Computed values

| formula | case | theory | remark | core-level C 1s binding-energy shift (relative to C bonded to H and 2 C in gaseous pyrrole) [eV] |
|---|---|---|---|---|
| α-cristobalite SiO2(101) slab with single (Q3) silanols at a coverage of 4.9 nm⁻² | C atom (in a molecule with no bond to the surface; bonded to H and 2 C; one of 2 alike) of intact adsorbed pyrrole, adsorbed at an areal density of 0.61/nm² | PBEsol ΔSCF on r²SCAN+rVV10 geometries | not checked against measurements | -0.03 |